Simulation summary

According to MACE-MPA-0 (machine-learned potential), V₆ZnAu in #200 (remark: without LO-TO splitting) has a highest-frequency Γ mode without LO–TO splitting of 185 1/cm. According to PET-OMAD-S+D3(BJ) (machine-learned potential), BiN₂F₅ in #71 (+1.2% shear strain between [010] and [100]) (remark: without LO-TO splitting) has a highest-frequency Γ mode without LO–TO splitting of 2378 1/cm. According to DFT-r2SCAN, SrSnF₆ in #225 (remark: without LO-TO splitting) has a highest-frequency Γ mode without LO–TO splitting of 616 1/cm. At the HSE12s level, La₂Fe₂Al₂C in #12 (remark: without LO-TO splitting) shows a highest-frequency Γ mode without LO–TO splitting of 749 1/cm. At the DFT-PBEsol level, K₂HgPbO₄ in #10 (remark: without LO-TO splitting) shows a highest-frequency Γ mode without LO–TO splitting of 446 1/cm. According to rVV10, PoCl in #12 (+2.25% biaxial strain in the (001) plane, other dimensions held) (remark: without LO-TO splitting) has a highest-frequency Γ mode without LO–TO splitting of 220 1/cm. At the DFT-r2SCAN level, LaAuSn in #186 (remark: without LO-TO splitting) shows a highest-frequency Γ mode without LO–TO splitting of 153 1/cm. At the DFT-PBEsol level, HfZrNb₂Ge₂ in #107 (remark: without LO-TO splitting) shows a highest-frequency Γ mode without LO–TO splitting of 290 1/cm. At the DFT-PBEsol level, TiRu2 in P-6m2 (remark: without LO-TO splitting) shows a highest-frequency Γ mode without LO–TO splitting of 275 1/cm. According to DFT-PBEsol, MgHgO₂ in #194 (remark: without LO-TO splitting) has a highest-frequency Γ mode without LO–TO splitting of 738 1/cm. According to DFT-r2SCAN, Ta₂In in #139 (on the lattice of V2In) (remark: without LO-TO splitting) has a highest-frequency Γ mode without LO–TO splitting of 232 1/cm. According to DFT-r2SCAN, La₂CoSi in #160 (remark: without LO-TO splitting) has a highest-frequency Γ mode without LO–TO splitting of 322 1/cm. At the MACE-MPA-0 (machine-learned potential) level, VRu2 in Immm (+1.6% biaxial strain in the (100) plane, other dimensions held) (remark: without LO-TO splitting) shows a highest-frequency Γ mode without LO–TO splitting of 154 1/cm. According to DFT-r2SCAN, Ga₂Al₂PAs₃ in #38 (remark: without LO-TO splitting) has a highest-frequency Γ mode without LO–TO splitting of 412 1/cm. According to DFT-r2SCAN, Li₃AgCl₄ in #160 (+1% biaxial strain in the (0001) plane) (remark: without LO-TO splitting) has a highest-frequency Γ mode without LO–TO splitting of 412 1/cm. At the PET-OMat-S (machine-learned potential) level, ScAlGa in I4/mmm (remark: without LO-TO splitting) shows a highest-frequency Γ mode without LO–TO splitting of 302 1/cm. At the DFT-PBEsol level, WPdCu in #63 (remark: without LO-TO splitting) shows a highest-frequency Γ mode without LO–TO splitting of 240 1/cm. At the PET-MAD-S 1.6 (machine-learned potential) level, Rb₃In₂I₅ in #12 (remark: without LO-TO splitting) shows a highest-frequency Γ mode without LO–TO splitting of 87 1/cm. At the PET-OMat-S (machine-learned potential) level, La2ZnCu3 in Pmm2 (remark: without LO-TO splitting) shows a highest-frequency Γ mode without LO–TO splitting of 181 1/cm. At the PET-OMAD-S (machine-learned potential) level, Cs₂Li₂SeTe in #99 (remark: without LO-TO splitting) shows a highest-frequency Γ mode without LO–TO splitting of 322 1/cm. According to DFT-PBEsol, LuSbO₄ in #88 (remark: without LO-TO splitting) has a highest-frequency Γ mode without LO–TO splitting of 711 1/cm. According to MACE-MPA-0 (machine-learned potential), Pd₅Pb in #155 (remark: without LO-TO splitting) has a highest-frequency Γ mode without LO–TO splitting of 171 1/cm. According to DFT-r2SCAN, Zr₂In₂N in #166 (remark: without LO-TO splitting) has a highest-frequency Γ mode without LO–TO splitting of 508 1/cm. At the DFT-HSE06 level, ZrPd2Au in I4/mmm (remark: without LO-TO splitting) shows a highest-frequency Γ mode without LO–TO splitting of 176 1/cm.